Task: estimate the DFT-LDA result for TaNbPt2 (C2/m) (remark: doubtful: it includes the strain energy of another functional's geometry).
Answer: NbPt–TaPt mixing energy (Pmma endmembers as reference) -3.819 meV atom⁻¹